Computed values

Compound & Space group & System & Method & Remark & Result \\
\hline
free pair of neutral manganese and mercury atoms & - & lowest electronic state found, relative to the separate atoms & scalar-relativistic ωB97M-V & not checked against measurements & pair interaction energy at an interatomic distance of 0.3 Å 10970.9 eV; pair interaction energy at an interatomic distance of 0.35 Å 7268.7 eV; pair interaction energy at an interatomic distance of 0.4 Å 4940.8 eV; pair interaction energy at an interatomic distance of 0.45 Å 3478.5 eV; pair interaction energy at an interatomic distance of 0.5 Å 2518.6 eV; pair interaction energy at an interatomic distance of 0.6 Å 1371.7 eV \\
elementary step CH3CH2O* + * → CH3CHO* + H* on Cu(111) & - & - & r2SCAN+rVV10//rev-vdW-DF2 & the same calculation in rev-vdW-DF2 missed its lab check & activation barrier relative to the adsorbed reactant 1.22 eV \\
gas-phase reaction IrCp(chd) → Ir(chd) + Cp & - & chd: 1,3-cyclohexadiene & PBE0-D3(BJ) & - & shortest Ir-C bond length to the leaving ligand in the reactant 2.177 Å; max. Ir-C bond length, leaving ligand in reactant 2.257 Å; Wiberg-Mayer bond order to the leaving group (total) 1.39; sum of Bader atomic charges over the leaving ligand in the reactant -0.25 e; electronic bond dissociation energy without fragment relaxation 584 kJ mol⁻¹ \\
zinc-blende GaAs & - & manganese substituting for gallium (Mn_Ga), in its lowest form at each charge & HSE06 hybrid DFT & - & formation enthalpy change ΔHf of the defect (q = -1, EF = E_VBM) at -1.5% hydrostatic volumetric strain 33 meV; formation enthalpy change ΔHf of the defect (q = -1, EF = E_VBM) at +1.5% hydrostatic volumetric strain -34 meV; ΔEf at -2% biaxial strain in the (001) plane, lowest-energy defect orientation, q = -1, EF = E_VBM -41 meV; ΔEf at +2% biaxial strain in the (001) plane, lowest-energy defect orientation, q = -1, EF = E_VBM -199 meV; ΔE_form (-1% strain, uniaxial stress ∥ [110], q = -1, EF at VBM, most stable orientation) -48 meV; ΔE_form (+1% strain, uniaxial stress ∥ [110], q = -1, EF at VBM, most stable orientation) -48 meV \\
amorphous Al2O3 surface at a coverage of 7.2 OH per nm² & - & Cl atom (bonded to Al of the surface) of reacted HCl (split into Cl (on Al) and H (on O)), coverage 0.90 per nm² & PBEsol ΔSCF on r2SCAN+rVV10 geometries & its lab check passed, but had no case like this; one small patch, and a learned potential made the glass; the surface is metastable, as it has a lower form; other products may be lower & Cl 2p3/2 BE (vs. E_vac of the adsorbate-free surface, one-point calibration to experiment) 204.07 eV \\
diamond cubic Si & Fd-3m & interstitial carbon atom next to a germanium substitutional (C_i–Ge_Si), charge -1, Cs symmetry, local vibrational mode: the 2nd highest of 2 & r2SCAN meta-GGA & - & ¹²C→¹³C isotope shift of the harmonic frequency for the defect's C atom -25.1 cm^-1; isotopic shift Δν in the harmonic approximation (³⁰Si relative to ²⁸Si at a site 1.76 Å from the C of the defect) -5.8 cm^-1 \\
the reaction Mo(PhMe)2(g) + 7 N2H4(g) → Mo(s) + 14 HCN(g) + 15 H2(g) & - & - & optB88-vdW//rev-vdW-DF2 & this method missed its lab check, putting depositions too far uphill & reaction energy without zero-point or thermal corrections 15.12 eV; ΔG at 200 °C with each gas at 1 bar -3.38 eV; ΔG at 300 °C with each gas at 1 bar -6.37 eV; ΔG at 400 °C with each gas at 1 bar -9.39 eV \\
a-In–Ga–Zn–O with cation ratio In:Ga:Zn = 3:2:1 & - & O vacancy (charge +1; the missing O was bonded to 2 In and 1 Ga; nearest metals In at 1.8 Å, In at 2.1 Å, Ga at 2.3 Å, In at 3.0 Å and Ga at 3.4 Å) & LAK on r2SCAN geometries & not checked against measurements; a learned potential made the glass; it may ionize in a larger cell; this form is never the stable one in HSE06 & standard deviation of the complete electron paramagnetic resonance line shape from hyperfine coupling to indium, gallium and hydrogen nuclei 473.2 mT; standard deviation σ of the entire In, Ga and H hyperfine pattern in ESR after removing the nucleus with the largest contribution 22.4 mT; fractional spin participation ratio in a supercell of approximately 170 atoms 0.034 \\
extra O atom on the surface of free-standing puckered monolayer SnSe & - & - & r2SCAN+rVV10 with spin–orbit coupling & the same atoms are lower as another defect; a charge between them is left out, and may be lower; an unsure charge correction; such values missed their lab check & transition level ε(2+/0) measured from the VBM -0.25 eV; transition level ε(2+/0) measured down from the CBM 1.55 eV; (+2/0) charge transition level relative to the vacuum level -4.90 eV \\
low-density amorphous InGaZnO4 (5.24 g/cm³) & - & O atom (neighbours Zn at 1.92 Å (which has 3 O), Zn at 2.07 Å (5 O), In at 2.15 Å (5 O), In at 2.18 Å (4 O); 2.98 Å from the defect) at interstitial H (charge -1; as H on metal; nearest metals In at 1.7 Å, Ga at 3.1 Å, Ga at 3.5 Å, Zn at 3.7 Å and Ga at 3.7 Å) & HSE06 ΔSCF on r2SCAN geometries & not checked against measurements; a learned potential made the glass; usually not the lowest form at this charge; without the cell's charged background, about 0.2 eV higher per unit of positive charge & O 1s core-level binding energy shift relative to the O average in the defect-free film 0.26 eV \\
the gas-phase dissociation SiF(OH)3 → Si(OH)3 + F & - & - & PBE0-D3(BJ)//ωB97X-D3(BJ) & not checked against measurements & BDE at 0 K 6.77 eV \\
the reaction Al(CH3CH(CH2)CH3)(Cp)* → Al(CH3CH(CH2)CH3)* + (Cp)* on Al/Sc-terminated Al3Sc(111) & - & - & r2SCAN+rVV10//rev-vdW-DF2 & the same calculation in rev-vdW-DF2 missed its lab check & activation barrier relative to the adsorbed reactant 0.12 eV \\
hexagonal rhenium boride (Re7B3) & P63mc & r2SCAN structure & r2SCAN with spin–orbit coupling + Boltzmann transport with a constant mean free path & the same calculation in r2SCAN missed its lab check; a component's sign depends on the scattering that is assumed & ordinary Hall effect (OHE) coefficient in a weak a-axis magnetic field at 295 K (negative for electrons) 0.073 ×10⁻¹⁰ m³/C; low-field ordinary Hall coefficient RH at 295 K for B ∥ c -3.13 ×10⁻¹⁰ m³/C; ordinary RH at 295 K (low-field limit, directional average, negative if electron-like) -0.994 ×10⁻¹⁰ m³/C \\
α-quartz SiO2(0001) with 9.7 geminal silanols per nm² & - & etch step (*O)SiF3 + Cl2(g) → *OCl + SiClF3(g) (Cl2 breaking the last Si-O back bond; once the site has reacted with 1 HF), 1.44 nm² cell & r2SCAN+rVV10 & charges from the smooth valence density & net Bader charge on the O atom involved in the reaction at the transition state -1.20 e; net Bader charge on the Si atom involved in the reaction at the transition state 3.22 e \\
a Si vacancy near the interface of SiO2 on Si0.75Ge0.25(110) strained to Si & - & 4.5 Å into the Si0.75Ge0.25 from interface 2, at a site bonded to 1 Ge + 3 Si & HISS & one site in one model; a broken-symmetry spin state; the same calculation in HSE06 missed its lab check & thermodynamic charge transition level ε(0/-1) referenced to the Si0.75Ge0.25 valence band maximum 0.76 eV \\
B-Ta2O5 & - & scandium substituting for tantalum (Sc_Ta) & r2SCAN with HSE06 band edges & a further charge may be stable & highest stable charge q 0.00 e; lowest stable charge state -2 e \\
polar orthorhombic (Pca21) ZrO2 with Gd on 12.5% of the cation sites and F on 6.25% of the anion sites & - & stress-free, one quasi-random Zr28Gd4O60F4 cell, single domain, axis 1 the long one and 3 along the polarization as counted from fluorite & DFT-LDA & not checked against measurements & e33 -1.50 C m⁻²; e31 -0.90 C m⁻²; e32 -1.32 C m⁻²; e15 -0.09 C m⁻²; e24 0.72 C m⁻² \\
3-layer stack of BN in Ab Ba Ab stacking & - & sites lettered from the bottom, anions in capitals & r2SCAN+rVV10 & not checked against measurements & layer-projected weight of the conduction band minimum (CBM) on layer 2 from the bottom 54 %; layer-projected weight of the conduction band minimum (CBM) on layer 3 from the bottom 23 % \\
the reaction SiHCl2* → SiCl2* + H* on Si-terminated MnP-type RhSi(011) (axes b < a < c) & - & - & optB88-vdW//rev-vdW-DF2 & the same calculation in rev-vdW-DF2 missed its lab check & activation barrier relative to the adsorbed reactant 0.36 eV \\
amorphous Si3N4 with 4.3 NH2 and 4.3 NH per nm² & - & reaction N-H* + Mo(NtBu)2(NMe2)2 → N-Mo(NtBu)2(NMe2)* + HNMe2 (Mo(NtBu)2(NMe2)2 = bis(tert-butylimido)bis(dimethylamido)molybdenum) at a full inhibitor layer of acetic acid (bound by AcOH + NH2* → C2H3O2* + NH3; 4.3 per nm²), 1.16 nm² cell, gas at 10 Pa & transition-state theory on r2SCAN+rVV10 & not checked against measurements; an unconfirmed saddle; crowded by its periodic images; its edge-sharing tetrahedra may be unusually reactive; one patch of a glass that a learned potential made; the slab has a lower form; with estimated vibrations & Arrhenius activation energy of the reaction from the adsorbed state at 250 °C 2.10 eV; log10 A (s⁻¹), reaction from the adsorbed state, 250 °C 10.7; log10(k/s⁻¹) from the adsorbed state at 250 °C -9.6 \\
monoclinic HfO2(010) sandwiched between Mo(110) electrodes with 5.6 additional O atoms/nm² & - & Hf atom (bonded to 6 O at 2.02 to 2.19 Å and 1 Mo at 3.65 Å; 2.0 Å from the defect's centre; 3.1 Å into the monoclinic HfO2(010) from the electrode's outer plane) at an O vacancy (1.9 Å into the monoclinic HfO2(010) from the electrode's outer plane) in a stack & PBEsol ΔSCF on r2SCAN geometries & atoms' shifts narrowly missed their lab check; one small model of the interface; a final state screened by an electron from the metal, up to 1 eV under the poorly screened one; the oxide's binding energies are probably too high & shift in Hf 4f core-electron binding energy (CEBE) on going from HfF4 gas (vacuum-level zero) to the solid (Fermi-level zero) -8.85 eV \\
gas-phase dissociation AlH(NEtMe) → Al(NEtMe) + H & - & - & ωB97M-V//ωB97X-D3(BJ) & not checked against measurements & BDE at 0 K 1.61 eV \\
interstitial H in amorphous In-Ga-Zn oxide (In:Ga:Zn = 10:1:1) & - & 177-atom sample no. 1, Fermi level at the conduction band minimum, against ½H2 & r2SCAN meta-GGA & a learned potential made the glass; not checked against measurements; the trap may ionise in a larger cell; includes a lasting rearrangement of the glass & ΔEf of OH adjacent to two trapped electrons at its lowest-energy site (q = -1) 0.48 eV \\
wurtzite AlN & P63mc & interstitial chlorine atom (Cl_i), with the pure elements as reservoirs & rev-vdW-DF2 with HSE06 band edges & a lower state may be missing; not converged with the cell's size; not checked against measurements & formation energy with the Fermi level at midgap 6.81 eV; favoured charge state with the Fermi energy at the middle of the band gap 1 e \\